Simulation summary

1. thermal ALD of nickel films on Ni(111) from Ni(CO)4, with N2H4 as the second reactant, doses: 10 Pa for 2 s then 100 Pa for 10 s, with 5 s purges: a mean-field microkinetic model on rev-vdW-DF2 (worse than guessing on published processes) (remark: this model missed its lab check; may miss an oxide, with no Hubbard U; the model has no sink for the precursor's carbon, so any that stays limits growth; saturation is unsure, as dense layers rebuild the surface; unlimited, CVD-like growth from an endless supply of gas) net Ni GPC at 400 °C 160000 atoms/nm²